Computed values

crystal & symmetry & method & result \\
\hline
Ag1 Pt2 Se4 & Fd-3m, #227 & r2SCAN & absorptive part of the interband relative permittivity at 3 eV 11; absorptive part of the interband relative permittivity at 5 eV 4.6 \\
Cu2 Rh1 Sc8 & C2/m, #12 & r2SCAN & elastic constant C11 118 GPa; elastic constant C12 53.2 GPa; elastic constant C13 62.6 GPa; elastic constant C22 129 GPa; elastic constant C23 53.4 GPa; elastic constant C33 126 GPa \\
Cs1 Np2 Rb3 Te6 & C2/m, #12 & r2SCAN+rVV10 & ΔHf -1.22 eV atom⁻¹ \\
As3 Ge1 La6 S2 & C2/m, #12 & r2SCAN+rVV10 & ρ × λ (worst axis) 54.3 ×10⁻¹⁶ Ω m² \\